La4Y3S8 (C2/m)
functional: r2SCAN+rVV10
bare conduction-electron plasma energy E_p: 3.74 eV
minimum Drude plasma frequency over polarization directions: 3.67 eV
lowest plasmon energy: 2.05 eV
width Δ(ħω) of the transparency band above the plasmon: 0.00 eV
quasi-static Q_LSPR (−ε_1/ε_2) at 633 nm: 0.42
total solar absorptance of an opaque surface: 47 %

ScIr2Zn (P4/mmm)
functional: r2SCAN
bare conduction-electron plasma energy E_p: 6.22 eV
minimum Drude plasma frequency over polarization directions: 5.94 eV
lowest plasmon energy: 13.42 eV
total solar absorptance of an opaque surface: 43 %
visible light transmittance of a 10 nm film: 23 %
spectral width of the hyperbolic regime: 0.00 eV

Te (C2/m)
functional: r2SCAN+rVV10
bare conduction-electron plasma energy E_p: 2.96 eV
minimum Drude plasma frequency over polarization directions: 1.83 eV
lowest plasmon energy: 5.28 eV
quasi-static Q_LSPR (−ε_1/ε_2) at 633 nm: 3.6
total solar absorptance of an opaque surface: 10 %
visible light transmittance of a 10 nm film: 22 %

Rh5Ir6Zn (Immm)
functional: r2SCAN
bare conduction-electron plasma energy E_p: 4.36 eV
minimum Drude plasma frequency over polarization directions: 3.65 eV
quasi-static Q_LSPR (−ε_1/ε_2) at 633 nm: 0.85
total solar absorptance of an opaque surface: 20 %
visible light transmittance of a 10 nm film: 10 %
spectral width of the hyperbolic regime: 0.00 eV

Y2HfZrP4 (P2/m)
functional: r2SCAN
bare conduction-electron plasma energy E_p: 5.00 eV
minimum Drude plasma frequency over polarization directions: 4.85 eV
lowest plasmon energy: 17.84 eV
total solar absorptance of an opaque surface: 53 %
visible light transmittance of a 10 nm film: 46 %
spectral width of the hyperbolic regime: 0.00 eV

Ti3InN (Pm-3m)
functional: r2SCAN
bare conduction-electron plasma energy E_p: 0.96 eV
total solar absorptance of an opaque surface: 48 %
visible light transmittance of a 10 nm film: 19 %
absorptive part ε_2 of the interband dielectric function averaged from 800 to 2500 nm: 32

Sr2Au4AlSn3 (P-4m2)
functional: r2SCAN
bare conduction-electron plasma energy E_p: 5.34 eV
minimum Drude plasma frequency over polarization directions: 5.15 eV
lowest plasmon energy: 12.08 eV
quasi-static Q_LSPR (−ε_1/ε_2) at 633 nm: 0.13
total solar absorptance of an opaque surface: 38 %
visible light transmittance of a 10 nm film: 28 %

Ti5NbN6 (C2/m)
functional: r2SCAN
bare conduction-electron plasma energy E_p: 6.87 eV
minimum Drude plasma frequency over polarization directions: 6.73 eV
lowest plasmon energy: 2.96 eV
width Δ(ħω) of the transparency band above the plasmon: 0.00 eV
quasi-static Q_LSPR (−ε_1/ε_2) at 633 nm: 3.9
total solar absorptance of an opaque surface: 20 %

MnPdPt2 (P4/mmm)
functional: r2SCAN
bare conduction-electron plasma energy E_p: 6.35 eV
minimum Drude plasma frequency over polarization directions: 5.90 eV
quasi-static Q_LSPR (−ε_1/ε_2) at 633 nm: 0.15
total solar absorptance of an opaque surface: 34 %
visible light transmittance of a 10 nm film: 17 %
spectral width of the hyperbolic regime: 0.00 eV

RuIrP (F-43m)
functional: r2SCAN
bare conduction-electron plasma energy E_p: 8.20 eV
lowest plasmon energy: 22.23 eV
quasi-static Q_LSPR (−ε_1/ε_2) at 633 nm: 1.3
total solar absorptance of an opaque surface: 28 %
visible light transmittance of a 10 nm film: 47 %
absorptive part ε_2 of the interband dielectric function averaged from 800 to 2500 nm: 23

Ni7Ir3Si4 (C2/m)
functional: r2SCAN
bare conduction-electron plasma energy E_p: 3.25 eV
minimum Drude plasma frequency over polarization directions: 2.25 eV
lowest plasmon energy: 21.54 eV
quasi-static Q_LSPR (−ε_1/ε_2) at 633 nm: 0.04
total solar absorptance of an opaque surface: 42 %
visible light transmittance of a 10 nm film: 22 %

SrCaCuAs2 (Cmc21)
functional: r2SCAN
bare conduction-electron plasma energy E_p: 2.40 eV
minimum Drude plasma frequency over polarization directions: 1.61 eV
lowest plasmon energy: 1.49 eV
width Δ(ħω) of the transparency band above the plasmon: 0.00 eV
total solar absorptance of an opaque surface: 67 %
visible light transmittance of a 10 nm film: 70 %

Sc3Se3S (I4132)
functional: r2SCAN
bare conduction-electron plasma energy E_p: 2.74 eV
lowest plasmon energy: 1.19 eV
width Δ(ħω) of the transparency band above the plasmon: 0.00 eV
total solar absorptance of an opaque surface: 69 %
visible light transmittance of a 10 nm film: 57 %
absorptive part ε_2 of the interband dielectric function averaged from 800 to 2500 nm: 3.6

YMg2Cu2 (P21/m)
functional: r2SCAN
bare conduction-electron plasma energy E_p: 4.02 eV
minimum Drude plasma frequency over polarization directions: 3.60 eV
lowest plasmon energy: 12.07 eV
quasi-static Q_LSPR (−ε_1/ε_2) at 633 nm: 0.53
total solar absorptance of an opaque surface: 36 %
visible light transmittance of a 10 nm film: 30 %

HfTiW14 (Cmmm)
functional: r2SCAN
bare conduction-electron plasma energy E_p: 5.76 eV
minimum Drude plasma frequency over polarization directions: 5.63 eV
lowest plasmon energy: 15.78 eV
quasi-static Q_LSPR (−ε_1/ε_2) at 633 nm: 0.08
total solar absorptance of an opaque surface: 37 %
visible light transmittance of a 10 nm film: 19 %

Sr2Ag9Zn6 (P6/mmm)
functional: r2SCAN
bare conduction-electron plasma energy E_p: 5.32 eV
minimum Drude plasma frequency over polarization directions: 4.22 eV
lowest plasmon energy: 8.79 eV
quasi-static Q_LSPR (−ε_1/ε_2) at 633 nm: 1.3
total solar absorptance of an opaque surface: 24 %
visible light transmittance of a 10 nm film: 40 %

AgAu6Ga (P4/mmm)
functional: r2SCAN
bare conduction-electron plasma energy E_p: 7.54 eV
minimum Drude plasma frequency over polarization directions: 7.37 eV
quasi-static Q_LSPR (−ε_1/ε_2) at 633 nm: 2.0
total solar absorptance of an opaque surface: 24 %
visible light transmittance of a 10 nm film: 45 %
spectral width of the hyperbolic regime: 0.00 eV

Ca2LaZn2In2 (R-3m)
functional: r2SCAN
bare conduction-electron plasma energy E_p: 2.69 eV
minimum Drude plasma frequency over polarization directions: 2.35 eV
lowest plasmon energy: 11.18 eV
quasi-static Q_LSPR (−ε_1/ε_2) at 633 nm: 0.30
total solar absorptance of an opaque surface: 46 %
visible light transmittance of a 10 nm film: 31 %

Ti6NbMn2 (C2/m)
functional: r2SCAN
bare conduction-electron plasma energy E_p: 3.04 eV
minimum Drude plasma frequency over polarization directions: 2.03 eV
lowest plasmon energy: 9.83 eV
total solar absorptance of an opaque surface: 40 %
visible light transmittance of a 10 nm film: 16 %
spectral width of the hyperbolic regime: 0.00 eV

La6Ge2SeS3 (C2/m)
functional: r2SCAN+rVV10
bare conduction-electron plasma energy E_p: 3.26 eV
lowest plasmon energy: 11.83 eV
total solar absorptance of an opaque surface: 64 %
visible light transmittance of a 10 nm film: 53 %
spectral width of the hyperbolic regime: 0.00 eV
absorptive part ε_2 of the interband dielectric function averaged from 800 to 2500 nm: 7.0

SrBi(BO3)2 (C2/c)
functional: r2SCAN
bare conduction-electron plasma energy E_p: 2.09 eV
minimum Drude plasma frequency over polarization directions: 0.28 eV
lowest plasmon energy: 1.13 eV
threshold photon energy ħω_ib for interband absorption: 1.24 eV
width Δ(ħω) of the transparency band above the plasmon: 0.12 eV
total solar absorptance of an opaque surface: 81 %

LaGaSn2 (P4/mmm)
functional: r2SCAN
bare conduction-electron plasma energy E_p: 5.53 eV
minimum Drude plasma frequency over polarization directions: 4.52 eV
lowest plasmon energy: 13.43 eV
quasi-static Q_LSPR (−ε_1/ε_2) at 633 nm: 0.81
total solar absorptance of an opaque surface: 26 %
visible light transmittance of a 10 nm film: 20 %

HfNiRhPt (Pmmm)
functional: r2SCAN
bare conduction-electron plasma energy E_p: 4.20 eV
minimum Drude plasma frequency over polarization directions: 3.74 eV
lowest plasmon energy: 13.83 eV
total solar absorptance of an opaque surface: 46 %
visible light transmittance of a 10 nm film: 14 %
spectral width of the hyperbolic regime: 0.00 eV

Gd (Fm-3m)
functional: r2SCAN
bare conduction-electron plasma energy E_p: 2.83 eV
lowest plasmon energy: 11.62 eV
total solar absorptance of an opaque surface: 49 %
visible light transmittance of a 10 nm film: 32 %
absorptive part ε_2 of the interband dielectric function averaged from 800 to 2500 nm: 23

La2IrAu3Al4 (P-4m2)
functional: r2SCAN
bare conduction-electron plasma energy E_p: 4.08 eV
minimum Drude plasma frequency over polarization directions: 2.30 eV
lowest plasmon energy: 13.06 eV
quasi-static Q_LSPR (−ε_1/ε_2) at 633 nm: 0.23
total solar absorptance of an opaque surface: 39 %
visible light transmittance of a 10 nm film: 30 %

Zr3CoCu2 (Cmmm)
functional: r2SCAN
bare conduction-electron plasma energy E_p: 4.25 eV
minimum Drude plasma frequency over polarization directions: 4.00 eV
lowest plasmon energy: 14.32 eV
quasi-static Q_LSPR (−ε_1/ε_2) at 633 nm: 0.08
total solar absorptance of an opaque surface: 44 %
visible light transmittance of a 10 nm film: 31 %

SrMgIn (C2/m)
functional: r2SCAN
bare conduction-electron plasma energy E_p: 3.39 eV
minimum Drude plasma frequency over polarization directions: 2.67 eV
lowest plasmon energy: 10.51 eV
quasi-static Q_LSPR (−ε_1/ε_2) at 633 nm: 0.44
total solar absorptance of an opaque surface: 40 %
visible light transmittance of a 10 nm film: 29 %

SrIr2GeSi (I4mm)
functional: r2SCAN
bare conduction-electron plasma energy E_p: 4.07 eV
minimum Drude plasma frequency over polarization directions: 3.58 eV
lowest plasmon energy: 15.25 eV
total solar absorptance of an opaque surface: 52 %
visible light transmittance of a 10 nm film: 34 %
spectral width of the hyperbolic regime: 0.00 eV

V6FeRh (Cmmm)
functional: r2SCAN
bare conduction-electron plasma energy E_p: 4.53 eV
minimum Drude plasma frequency over polarization directions: 4.41 eV
lowest plasmon energy: 10.45 eV
quasi-static Q_LSPR (−ε_1/ε_2) at 633 nm: 0.29
total solar absorptance of an opaque surface: 34 %
visible light transmittance of a 10 nm film: 16 %

LaCuSi (P63/mmc)
functional: r2SCAN
bare conduction-electron plasma energy E_p: 2.38 eV
minimum Drude plasma frequency over polarization directions: 1.40 eV
lowest plasmon energy: 13.39 eV
total solar absorptance of an opaque surface: 52 %
visible light transmittance of a 10 nm film: 37 %
spectral width of the hyperbolic regime: 0.00 eV

MnPd3Au2 (Cmmm)
functional: r2SCAN
bare conduction-electron plasma energy E_p: 5.54 eV
minimum Drude plasma frequency over polarization directions: 5.27 eV
quasi-static Q_LSPR (−ε_1/ε_2) at 633 nm: 0.16
total solar absorptance of an opaque surface: 38 %
visible light transmittance of a 10 nm film: 24 %
absorptive part ε_2 of the interband dielectric function averaged from 800 to 2500 nm: 25

CaRu4P12 (Im-3)
functional: r2SCAN
bare conduction-electron plasma energy E_p: 1.87 eV
lowest plasmon energy: 21.77 eV
total solar absorptance of an opaque surface: 61 %
visible light transmittance of a 10 nm film: 40 %
absorptive part ε_2 of the interband dielectric function averaged from 800 to 2500 nm: 14